Relaxed structures from a DFT study of these cases:
- N on O's site with added H near the interface of amorphous Al2O3 on amorphous InGa3Zn2O8
- N on O's site near the interface of amorphous Al2O3 on amorphous InGa3Zn2O8

They can include metastable forms and reference structures, such as a clean host or a free molecule. Learned potentials proposed many of the starting structures, and made any amorphous part.

A periodic cell (Al52Ga30HIn10NO157Zn20, charge +5, net moment 1 μB), relaxed in r2SCAN:
271
Lattice="11 0 0 0 11 0 0 0 25.3497" pbc="T T T"
Ga 8.282 3.862 0.229
O 7.769 9.373 0.228
O 0.254 9.896 0.282
In 2.476 3.885 0.424
Zn 7.278 0.282 0.638
Zn 3.578 0.73 0.742
O 5.55 7.147 0.661
Ga 9.52 9.134 0.889
Ga 5.505 5.209 0.996
Ga 3.424 7.289 0.999
O 8.856 5.457 1.099
O 5.763 3.208 1.218
O 3.643 5.43 1.174
In 10.904 6.197 1.208
O 1.492 7.715 1.195
O 9.003 2.828 1.591
O 0.349 1.022 1.724
Zn 10.948 2.901 1.665
O 2.948 2.322 1.76
Zn 1.459 9.64 1.864
O 3.212 10.332 2.015
O 8.934 10.541 2.151
O 6.229 0.423 2.308
O 9.792 7.803 2.271
O 0.684 4.526 2.363
Ga 6.033 2.191 2.683
Zn 8.195 6.471 2.654
O 5.968 5.533 2.839
O 3.903 7.815 2.777
Ga 10.259 0.422 3.064
O 7.178 8.029 3.145
Zn 8.723 3.815 3.163
Ga 5.557 7.302 3.412
Ga 2.802 2.066 3.538
O 0.335 9.857 3.532
In 7.284 10.037 3.497
Ga 3.856 10.064 3.666
O 4.625 2.659 3.936
O 7.298 2.66 3.946
O 0.875 6.78 3.949
Ga 10.611 8.111 3.886
Zn 4.717 4.711 4.011
Ga 1.167 4.881 4.103
O 8.762 5.363 4.213
O 10.043 1.842 4.263
Zn 2.732 7.195 4.28
O 5.439 9.786 4.549
O 2.911 0.532 4.558
O 1.699 3.022 4.624
O 3.033 5.278 4.78
O 2.952 8.956 5.04
Zn 1.439 10.245 5.026
O 8.566 10.764 5.02
Ga 8.325 1.632 5.114
O 5.136 7.143 5.276
Ga 5.441 2.595 5.622
O 10.066 8.217 5.604
Zn 10.878 2.829 5.805
O 5.863 4.379 5.783
O 0.456 4.767 5.877
Ga 4.584 8.792 6.004
O 6.634 1.293 6.053
In 7.908 5.038 6.073
O 8.816 2.939 6.453
Zn 10.831 6.551 6.482
In 2.402 4.091 6.556
In 9.147 9.678 6.747
Zn 2.638 0.893 6.825
Zn 4.857 5.905 6.767
O 1.109 10.636 6.831
O 4.02 2.448 6.878
O 4.448 10.505 7.011
Ga 6.252 10.928 7.191
O 9.227 5.937 7.348
O 1.432 7.364 7.253
O 7.133 9.342 7.3
O 1.255 2.454 7.404
Ga 1.04 9.06 7.743
O 6.513 5.96 7.825
O 4.406 8.053 7.814
O 3.371 5.261 8.04
O 9.316 0.352 8.145
In 8.302 2.178 8.362
O 10.299 8.905 8.396
Ga 4.624 2.015 8.633
O 6.304 1.18 8.655
Zn 2.736 7.109 8.66
In 6.375 7.924 8.788
Ga 4.035 9.852 8.753
Zn 9.381 5.093 8.993
O 3.382 0.766 9.09
Ga 0.754 2.655 9.147
O 2.284 9.321 9.126
O 10.038 3.212 9.348
Ga 6.208 4.897 9.293
O 7.712 3.931 9.524
O 4.925 3.528 9.576
O 5.548 9.645 9.789
Ga 9.798 0.027 9.914
Ga 9.732 7.976 9.868
O 1.803 3.94 10.021
Ga 3.538 4.7 9.959
O 7.98 7.472 9.98
O 5.041 6.165 10.07
O 0.501 1.067 10.31
O 10.294 6.263 10.287
Zn 2.082 10.884 10.299
Zn 6.455 0.236 10.525
O 8.365 1.108 10.53
O 2.222 6.992 10.647
O 10.04 9.512 10.953
In 0.906 5.423 11.237
In 8.837 3.012 11.29
O 3.421 2.175 11.724
Zn 8.095 6.568 11.743
O 2.894 10.045 11.806
O 3.625 4.924 11.893
Ga 4.665 6.522 11.883
Ga 2.261 8.334 11.992
O 5.518 0.76 12.097
Ga 0.503 1.609 12.242
O 10.77 3.308 12.162
O 8.334 4.731 12.243
N 2.706 1.452 12.258
O 6.302 6.995 12.453
Ga 10.036 9.392 12.912
O 10.432 0.387 12.969
O 3.703 7.653 12.967
O 8.651 8.067 12.974
O 0.679 8.332 13.035
Zn 4.474 10.201 13.023
O 0.584 5.563 13.259
Ga 6.317 1.75 13.382
O 8.176 2.038 13.539
O 6.135 3.588 13.503
Zn 4.352 4.247 13.532
Ga 6.931 8.215 13.698
Al 7.851 4.138 13.831
O 1.282 2.478 13.889
Al 0.064 4.015 13.918
O 6.314 9.948 13.893
H 2.236 2.734 14.058
Al 0.686 7.025 14.26
Ga 9.312 0.783 14.625
O 9.471 4.04 14.699
O 3.45 9.436 14.707
O 9.591 9.913 14.68
O 7.476 5.614 14.812
O 4.253 5.736 14.928
Al 3.813 7.617 14.911
O 5.459 1.327 15.045
O 3.379 3.393 15.095
O 2.143 6.789 15.154
O 5.822 7.609 15.171
O 10.37 7.15 15.392
Al 6.283 10.795 15.453
O 0.937 4.163 15.583
Al 2.272 10.258 15.648
Al 2.601 5.062 15.656
Al 5.87 5.786 15.651
O 10.404 1.874 15.837
Al 1.175 2.342 15.849
Al 8.812 6.369 15.768
O 7.894 0.347 15.938
O 2.241 0.968 15.905
Al 4.74 2.664 16.046
Al 9.985 8.857 16.057
O 0.739 9.505 16.106
O 8.305 8.069 16.176
O 5.77 4.086 16.411
Al 9.569 3.435 16.451
O 5.669 9.699 16.654
Al 6.652 8.152 16.791
O 7.971 2.786 17.043
O 8.905 5.085 17.003
O 3.922 7.672 16.978
O 6.605 6.3 17.265
Al 7.203 4.368 17.441
O 2.573 5.179 17.438
O 2.871 10.177 17.408
Al 7.909 1.109 17.541
O 4.313 1.934 17.583
O 1.517 2.523 17.698
Al 4.307 9.242 17.652
Al 2.697 1.055 17.884
Al 1.084 9.538 17.871
Al 2.806 6.823 18.067
O 10.221 9.06 18.134
O 10.324 3.401 18.157
Al 1.237 4.285 18.324
O 1.431 7.891 18.31
O 6.509 0.502 18.393
O 9.396 0.756 18.447
O 0.153 5.669 18.534
O 6.858 8.462 18.542
O 0.957 0.188 18.555
Al 10.918 1.754 18.578
Al 9.484 4.996 18.951
Al 7.267 6.745 19.006
Al 10.764 7.353 19.002
O 7.508 4.71 19.148
O 9.019 6.796 19.097
Al 5.158 1.497 19.194
O 4.607 9.294 19.411
Al 9.505 10.224 19.371
O 3.403 0.877 19.585
Al 6.427 9.93 19.599
O 3.517 6.688 19.673
O 1.948 4.191 20.015
O 0.521 1.872 20.246
O 6.007 2.774 20.175
O 5.99 6.363 20.172
O 8.048 10.189 20.282
Al 1.051 0.132 20.494
O 5.594 0.329 20.623
Al 6.161 4.583 20.57
Al 4.89 7.728 20.564
O 2.154 9.719 20.551
O 9.851 4.656 20.667
O 0.184 7.438 20.712
Al 3.833 10.471 20.711
Al 2.998 5.435 20.797
O 10.526 10.276 20.765
Al 1.371 3.005 21.236
O 6.253 8.777 21.226
O 4.4 4.515 21.375
Al 1.741 8.13 21.522
Al 6.616 1.636 21.564
Al 0.1 5.769 21.579
O 3.65 8.206 21.806
O 8.297 2.316 21.945
O 1.877 6.238 21.888
Al 7.636 9.611 21.922
O 7.22 4.823 22.045
Al 8.883 4.159 22.089
O 2.728 2.397 22.235
O 1.05 0.382 22.286
O 0.523 3.995 22.382
O 3.912 10.896 22.526
Al 10.654 10.177 22.606
Al 4.166 3.328 22.67
O 9.117 9.044 22.725
O 7.027 0.1 22.774
O 9.822 5.931 22.83
O 5.64 2.381 22.871
O 0.856 8.812 23.025
Al 2.505 0.806 23.081
O 5.032 6.39 23.296
Al 6.589 5.74 23.429
Al 4.217 7.888 23.442
Al 9.284 7.436 23.535
Al 5.388 10.803 23.54
Al 8.718 1.694 23.57
O 10.029 0.523 23.906
O 9.312 3.555 23.899
O 7.591 7.111 23.975
O 5.448 9.096 24.028
Al 0.076 3.98 24.052
O 4.05 3.426 24.436
O 2.93 8.02 24.638
O 2.16 0.532 24.75
Al 5.724 2.589 24.775
O 6.639 4.564 24.807
Al 1.091 8.382 24.774
O 7.537 1.948 24.886
O 5.205 0.802 24.998
O 0.919 5.185 25
O 10.29 7.712 24.974
Al 6.599 8.172 25.031
O 0.605 2.618 25.059
Al 0.44 0.755 25.241

A periodic cell (Al52Ga30HIn10NO157Zn20, charge +5, net moment 1 μB), relaxed in r2SCAN:
271
Lattice="11 0 0 0 11 0 0 0 25.3497" pbc="T T T"
Ga 8.301 3.855 0.22
O 7.783 9.373 0.224
O 0.273 9.9 0.289
In 2.495 3.88 0.402
Zn 7.273 0.277 0.633
Zn 3.594 0.729 0.736
O 5.583 7.139 0.668
Ga 9.534 9.142 0.879
Ga 5.522 5.205 0.989
Ga 3.433 7.28 0.997
O 8.861 5.456 1.087
O 5.773 3.203 1.219
O 3.658 5.423 1.166
In 10.908 6.199 1.191
O 1.504 7.713 1.196
O 9.019 2.826 1.59
O 0.363 1.035 1.717
Zn 10.963 2.916 1.652
O 2.961 2.327 1.757
Zn 1.473 9.633 1.871
O 3.211 10.358 2.038
O 8.938 10.536 2.16
O 6.225 0.417 2.305
O 9.789 7.803 2.255
O 0.676 4.542 2.368
Zn 8.195 6.477 2.635
Ga 6.021 2.183 2.686
O 5.959 5.52 2.846
O 3.905 7.81 2.772
Ga 10.268 0.432 3.046
Zn 8.713 3.805 3.156
O 7.173 8.024 3.168
Ga 5.552 7.288 3.413
Ga 2.778 2.071 3.531
O 0.333 9.859 3.527
In 7.275 10.034 3.499
Ga 3.846 10.093 3.691
O 4.612 2.641 3.949
Ga 10.59 8.12 3.875
O 7.286 2.648 3.951
Zn 4.685 4.695 3.987
O 0.862 6.797 3.969
Ga 1.151 4.896 4.109
O 8.754 5.359 4.192
O 10.036 1.82 4.272
Zn 2.727 7.205 4.271
O 2.862 0.546 4.578
O 1.685 3.037 4.621
O 5.429 9.836 4.583
O 3.024 5.286 4.784
O 2.946 8.968 5.032
Ga 8.316 1.628 5.118
Zn 1.397 10.203 5.055
O 8.509 10.762 5.054
O 5.122 7.165 5.279
Ga 5.422 2.605 5.641
O 10.019 8.235 5.582
Zn 10.859 2.837 5.804
O 5.844 4.388 5.771
O 0.439 4.78 5.884
In 7.882 5.045 6.042
Ga 4.571 8.81 6.015
O 6.639 1.344 6.133
O 8.813 2.95 6.437
Zn 10.799 6.576 6.457
In 2.38 4.099 6.567
Zn 2.634 0.911 6.718
Zn 4.835 5.903 6.741
In 9.066 9.649 6.765
O 3.998 2.454 6.899
O 1.127 10.632 6.862
O 4.387 10.538 7.03
O 1.405 7.393 7.223
Ga 6.194 10.95 7.217
O 9.178 5.977 7.309
O 7.046 9.348 7.328
O 1.234 2.449 7.389
O 6.465 5.979 7.829
O 4.338 8.086 7.819
Ga 1.007 9.067 7.783
O 3.365 5.259 8.04
O 9.25 0.329 8.183
In 8.238 2.163 8.324
O 10.254 8.86 8.358
Zn 2.704 7.073 8.598
O 6.229 1.177 8.701
Ga 4.553 2.031 8.677
In 6.282 7.924 8.834
Ga 3.966 9.873 8.767
Zn 9.304 5.091 8.93
Ga 0.7 2.662 9.124
O 3.366 0.756 9.196
O 2.227 9.314 9.212
O 9.979 3.228 9.282
Ga 6.131 4.895 9.274
O 7.644 3.925 9.465
O 4.846 3.551 9.61
Ga 9.66 8.002 9.852
O 5.439 9.633 9.851
Ga 9.722 0.072 9.971
O 1.773 3.916 10.013
Ga 3.474 4.753 10.036
O 7.907 7.56 10.01
O 5.04 6.199 10.1
O 0.415 1.124 10.333
O 10.151 6.262 10.281
Zn 1.945 10.946 10.251
Zn 6.369 0.225 10.552
O 8.274 1.125 10.553
O 2.132 6.83 10.567
O 10.03 9.522 10.936
In 8.732 3.049 11.242
In 0.709 5.307 11.193
Zn 8.113 6.575 11.733
O 3.683 4.939 11.944
Ga 2.219 8.11 11.912
O 2.601 10 11.873
O 3.408 2.285 11.985
O 10.665 3.433 12.041
Ga 4.771 6.47 11.953
O 5.475 0.666 12.192
O 8.181 4.721 12.228
Ga 0.385 1.727 12.291
N 2.645 1.541 12.413
O 6.362 7.049 12.498
H 2.105 10.261 12.663
O 10.349 0.399 12.906
O 3.737 7.687 12.888
Ga 10.035 9.405 12.907
O 8.728 8.03 12.995
O 0.703 8.334 13.016
O 0.57 5.595 13.222
Zn 4.631 10.148 13.187
Ga 6.309 1.725 13.431
O 8.156 2.079 13.573
O 6.057 3.551 13.559
Zn 4.219 4.118 13.591
O 1.136 2.531 13.795
Al 7.819 4.091 13.842
Ga 7.043 8.185 13.796
Al 0.08 4.035 13.905
O 6.465 9.934 13.985
Al 0.69 7.026 14.252
Ga 9.396 0.81 14.668
O 9.477 4.088 14.677
O 3.475 9.434 14.654
O 9.665 9.924 14.689
O 7.464 5.59 14.815
O 4.251 5.706 14.915
Al 3.837 7.593 14.902
O 5.497 1.297 15.108
O 2.167 6.816 15.119
O 5.803 7.586 15.177
O 3.321 3.369 15.271
O 10.398 7.145 15.407
Al 6.38 10.803 15.532
Al 1.438 2.436 15.627
O 0.936 4.24 15.563
Al 2.597 5.087 15.675
Al 5.866 5.755 15.657
Al 8.844 6.329 15.725
Al 2.321 10.244 15.658
O 10.502 1.897 15.831
O 2.316 0.942 15.854
O 7.987 0.351 15.98
Al 4.764 2.656 16.09
O 8.293 8.052 16.087
Al 10.011 8.848 16.059
O 0.796 9.469 16.089
Al 9.672 3.447 16.422
O 5.801 4.072 16.435
O 5.701 9.68 16.667
Al 6.668 8.121 16.791
O 8.05 2.803 17.029
O 8.955 5.095 17
O 3.926 7.676 16.974
O 6.625 6.291 17.266
Al 7.261 4.365 17.427
O 2.587 5.21 17.447
O 2.915 10.17 17.4
Al 7.976 1.143 17.565
O 4.361 1.911 17.612
O 1.594 2.534 17.637
Al 4.339 9.232 17.664
Al 2.729 1.064 17.866
Al 1.113 9.535 17.852
O 10.401 3.424 18.144
Al 2.823 6.834 18.087
O 10.236 9.066 18.099
Al 1.264 4.273 18.305
O 1.455 7.907 18.337
O 6.565 0.508 18.389
O 1.006 0.181 18.522
O 9.459 0.779 18.453
Al 0.004 1.76 18.487
O 6.903 8.452 18.535
O 0.197 5.68 18.551
Al 9.531 4.998 18.939
Al 7.302 6.731 19.005
Al 10.791 7.356 19.01
O 7.543 4.707 19.14
O 9.052 6.797 19.095
Al 5.192 1.485 19.201
O 4.648 9.285 19.415
Al 9.544 10.242 19.355
O 3.428 0.863 19.589
Al 6.471 9.923 19.59
O 3.553 6.693 19.681
O 1.982 4.192 20.005
O 0.575 1.873 20.19
O 6.04 2.767 20.179
O 6.026 6.359 20.175
O 8.09 10.191 20.274
Al 1.093 0.14 20.465
O 5.632 0.319 20.619
Al 6.195 4.577 20.562
Al 4.928 7.723 20.57
O 2.187 9.716 20.554
O 9.875 4.658 20.662
O 0.204 7.443 20.723
O 10.573 10.27 20.742
Al 3.862 10.464 20.709
Al 3.028 5.43 20.791
Al 1.399 2.997 21.211
O 6.295 8.771 21.224
O 4.434 4.515 21.372
Al 1.771 8.131 21.518
Al 6.646 1.631 21.561
Al 0.13 5.764 21.569
O 3.684 8.207 21.809
O 8.326 2.308 21.942
O 1.906 6.236 21.882
Al 7.675 9.612 21.913
O 7.249 4.815 22.043
Al 8.911 4.147 22.078
O 2.756 2.397 22.224
O 1.073 0.399 22.264
O 0.548 3.981 22.368
O 3.94 10.896 22.523
Al 10.692 10.18 22.583
Al 4.195 3.322 22.658
O 9.155 9.044 22.715
O 7.059 0.095 22.776
O 9.863 5.923 22.836
O 5.667 2.371 22.869
O 0.892 8.824 23.025
Al 2.528 0.808 23.068
O 5.059 6.389 23.308
Al 6.616 5.733 23.423
Al 4.239 7.886 23.445
Al 9.313 7.433 23.522
Al 5.415 10.799 23.535
Al 8.74 1.684 23.567
O 10.059 0.522 23.9
O 9.333 3.549 23.895
Al 0.095 3.985 24.035
O 7.621 7.107 23.966
O 5.468 9.093 24.031
O 4.073 3.42 24.426
O 2.95 8.018 24.642
O 2.181 0.534 24.739
Al 5.746 2.587 24.769
O 6.655 4.554 24.802
Al 1.11 8.389 24.772
O 7.558 1.945 24.885
O 5.229 0.796 24.999
O 0.938 5.185 24.994
O 10.312 7.718 24.965
Al 6.622 8.162 25.023
O 0.627 2.625 25.052
Al 0.461 0.759 25.232

A periodic cell (Al52Ga30HIn10NO157Zn20, charge +5, net moment 1 μB), relaxed in r2SCAN:
271
Lattice="11 0 0 0 11 0 0 0 25.3497" pbc="T T T"
Ga 8.281 3.85 0.217
O 7.765 9.367 0.231
O 0.255 9.888 0.285
In 2.481 3.88 0.414
Zn 7.258 0.271 0.634
Zn 3.574 0.722 0.738
O 5.548 7.143 0.656
Ga 9.519 9.131 0.885
Ga 5.509 5.209 0.993
Ga 3.428 7.283 1.002
O 8.848 5.442 1.107
O 5.761 3.208 1.214
O 3.645 5.423 1.181
In 10.901 6.188 1.203
O 1.495 7.706 1.199
O 9.02 2.817 1.571
O 0.362 1.011 1.717
Zn 10.962 2.89 1.659
O 2.946 2.317 1.755
Zn 1.468 9.632 1.86
O 3.212 10.343 2.036
O 8.936 10.528 2.156
O 6.231 0.42 2.321
O 9.788 7.794 2.265
O 0.673 4.52 2.372
Zn 8.186 6.482 2.643
Ga 6.044 2.194 2.678
O 5.964 5.536 2.844
O 3.908 7.816 2.787
Ga 10.271 0.407 3.053
Zn 8.74 3.844 3.118
O 7.172 8.028 3.166
Ga 5.555 7.297 3.441
Ga 2.801 2.056 3.531
O 0.34 9.839 3.524
In 7.285 10.035 3.51
Ga 3.859 10.049 3.681
O 4.625 2.66 3.926
O 7.324 2.689 3.912
Ga 10.608 8.093 3.879
Zn 4.699 4.705 3.989
O 0.877 6.769 3.955
Ga 1.162 4.872 4.111
O 8.784 5.375 4.194
O 10.068 1.822 4.255
Zn 2.731 7.183 4.281
O 2.9 0.526 4.572
O 1.708 3.014 4.628
O 5.437 9.777 4.583
O 3.033 5.269 4.786
O 2.949 8.944 5.048
Zn 1.413 10.198 5.038
O 8.579 10.757 5.024
Ga 8.335 1.633 5.069
O 5.126 7.137 5.306
Ga 5.447 2.607 5.608
O 10.086 8.213 5.601
Zn 10.901 2.804 5.799
O 5.886 4.38 5.777
O 6.612 1.261 5.935
O 0.46 4.758 5.892
In 7.935 5.02 6.046
Ga 4.559 8.777 6.037
O 8.82 2.923 6.42
Zn 10.853 6.562 6.498
In 2.403 4.093 6.573
Zn 2.666 0.89 6.706
Zn 4.88 5.872 6.777
In 9.182 9.677 6.751
O 1.158 10.612 6.845
O 4.041 2.44 6.879
O 4.434 10.508 7.038
Ga 6.25 10.92 7.094
O 9.224 5.942 7.329
O 1.475 7.357 7.269
O 7.153 9.355 7.294
O 1.29 2.423 7.397
Ga 1.094 9.054 7.79
O 6.513 5.945 7.864
O 4.419 8.067 7.861
O 9.412 0.336 8.139
O 3.412 5.216 8.058
In 8.371 2.152 8.332
O 10.334 8.861 8.375
O 6.356 1.184 8.555
Ga 4.657 1.997 8.611
Zn 2.768 7.066 8.679
In 6.402 7.928 8.772
Ga 4.059 9.876 8.808
Zn 9.389 5.069 8.961
Ga 0.779 2.621 9.146
O 3.499 0.752 9.231
O 2.307 9.338 9.19
O 10.062 3.202 9.283
Ga 6.207 4.871 9.323
O 7.718 3.897 9.502
O 4.947 3.456 9.662
O 5.6 9.648 9.827
Ga 9.888 0.024 9.92
Ga 9.757 7.966 9.859
O 1.836 3.886 10.028
Ga 3.549 4.657 10.016
O 7.99 7.526 9.986
O 5.015 6.099 10.116
O 10.268 6.239 10.27
Zn 6.633 0.174 10.364
O 0.542 1.082 10.359
Zn 2.137 10.934 10.386
O 8.425 1.086 10.481
O 2.18 6.903 10.636
O 10.103 9.493 10.939
In 0.832 5.32 11.226
H 5.427 2.101 11.317
In 8.773 3.021 11.28
Zn 8.073 6.612 11.736
O 5.823 1.333 11.763
O 2.896 9.958 11.831
Ga 4.658 6.457 11.943
Ga 2.191 8.255 11.94
O 10.706 3.405 12.042
O 3.633 4.876 11.952
O 8.22 4.759 12.202
Ga 0.4 1.677 12.315
O 3.402 2.038 12.341
O 6.274 7.067 12.421
N 2.569 1.315 12.683
O 10.255 0.417 12.888
Ga 10.02 9.43 12.915
O 3.675 7.647 12.976
O 8.604 8.147 12.963
O 0.655 8.335 13.039
Zn 4.316 9.747 13.119
O 0.575 5.575 13.248
Ga 6.337 1.894 13.471
O 8.166 2.136 13.529
O 6.06 3.701 13.599
Zn 4.169 4.156 13.637
Ga 6.896 8.252 13.689
Al 7.838 4.2 13.828
O 6.165 10.018 13.767
O 1.076 2.495 13.853
Al 0.058 4.018 13.908
Al 0.664 7.019 14.261
Ga 9.355 0.819 14.652
O 9.457 4.081 14.674
O 9.637 9.944 14.706
O 7.473 5.669 14.805
O 3.395 9.336 14.81
O 5.398 1.364 15.005
O 4.223 5.722 14.982
Al 3.765 7.553 15.01
O 2.101 6.775 15.19
O 5.801 7.628 15.153
O 3.279 3.392 15.283
O 10.351 7.165 15.39
Al 6.214 10.817 15.395
O 0.875 4.212 15.607
Al 5.868 5.774 15.648
Al 1.351 2.408 15.673
Al 2.534 5.065 15.724
Al 2.244 10.243 15.689
Al 8.802 6.389 15.783
O 7.832 0.372 15.859
O 2.278 0.942 15.889
O 10.439 1.873 15.859
Al 4.714 2.69 16.097
Al 9.988 8.865 16.072
O 0.732 9.482 16.143
O 8.294 8.104 16.167
Al 9.64 3.452 16.422
O 5.785 4.083 16.431
O 5.648 9.713 16.614
Al 6.644 8.165 16.778
O 8.014 2.784 17.012
O 8.915 5.09 16.998
O 3.924 7.655 17.011
O 6.613 6.317 17.246
Al 7.238 4.345 17.43
O 2.865 10.165 17.435
Al 7.908 1.104 17.496
O 2.552 5.191 17.489
O 4.334 1.905 17.6
O 1.543 2.526 17.659
Al 4.309 9.243 17.656
Al 2.688 1.061 17.878
Al 1.084 9.526 17.904
Al 2.8 6.822 18.114
O 10.345 3.415 18.157
O 10.216 9.05 18.153
Al 1.212 4.266 18.331
O 6.523 0.497 18.384
O 9.397 0.742 18.398
O 1.429 7.887 18.35
O 0.955 0.184 18.546
Al 10.938 1.748 18.495
O 6.838 8.471 18.527
O 0.145 5.675 18.557
Al 9.483 4.996 18.952
Al 7.256 6.746 18.989
Al 10.749 7.353 19.021
O 7.505 4.702 19.136
O 9.004 6.797 19.099
Al 5.163 1.484 19.201
O 4.606 9.292 19.416
Al 9.502 10.238 19.363
O 3.397 0.874 19.592
Al 6.428 9.931 19.597
O 3.519 6.689 19.708
O 1.937 4.191 20.025
O 0.513 1.877 20.202
O 6.009 2.768 20.177
O 5.992 6.361 20.165
O 8.048 10.188 20.279
Al 1.041 0.146 20.478
O 2.138 9.72 20.549
O 5.599 0.323 20.622
Al 6.163 4.58 20.561
Al 4.892 7.723 20.576
O 9.84 4.658 20.671
O 0.168 7.438 20.733
Al 3.82 10.463 20.709
Al 2.991 5.424 20.812
O 10.52 10.285 20.761
Al 1.356 2.99 21.223
O 6.258 8.77 21.228
O 4.403 4.509 21.377
Al 1.735 8.131 21.523
Al 6.619 1.632 21.559
Al 0.097 5.761 21.581
O 3.646 8.226 21.81
O 8.297 2.31 21.946
O 1.873 6.239 21.899
Al 7.642 9.607 21.917
O 7.217 4.816 22.042
Al 8.88 4.15 22.088
O 2.72 2.396 22.231
O 1.04 0.4 22.274
O 0.514 3.982 22.378
O 3.91 10.899 22.522
Al 10.655 10.179 22.596
Al 4.165 3.314 22.661
O 9.121 9.04 22.724
O 7.034 0.096 22.776
O 9.825 5.92 22.842
O 5.636 2.363 22.871
O 0.86 8.823 23.029
Al 2.499 0.805 23.072
O 5.034 6.403 23.284
Al 6.587 5.739 23.42
Al 4.213 7.897 23.442
Al 9.285 7.431 23.532
Al 5.388 10.807 23.533
Al 8.711 1.678 23.567
O 10.028 0.515 23.908
O 9.31 3.543 23.899
Al 0.074 3.971 24.047
O 7.592 7.108 23.973
O 5.445 9.101 24.03
O 4.051 3.421 24.429
O 2.93 8.018 24.643
O 2.162 0.519 24.743
Al 5.722 2.586 24.771
O 6.636 4.563 24.801
Al 1.09 8.38 24.774
O 7.531 1.943 24.885
O 5.208 0.795 25.004
O 0.917 5.174 25.002
O 10.291 7.706 24.973
Al 6.596 8.169 25.024
O 0.613 2.61 25.052
Al 0.442 0.747 25.234
